Computed values

Crystal; Space group; Theory; E_f [eV atom⁻¹]
Pr2Br5; P2_1/m; r2SCAN+rVV10; -2.11